Computed values

(100)-oriented Y$_{4}$ScS$_{4}$ surface (I4/m, No. 87), 8.4 Å thick
functional: HSE06
remark: doubtful: it includes the strain energy of another functional's geometry
surface formation energy: 0.87 J m-2

(111)-oriented vacancy-ordered double perovskite Cs$_{2}$SnBr$_{6}$ surface, 12.5 Å thick
functional: r²SCAN+D3(BJ)
remark: doubtful: it includes the strain energy of another functional's geometry
surface formation energy: 0.14 J m-2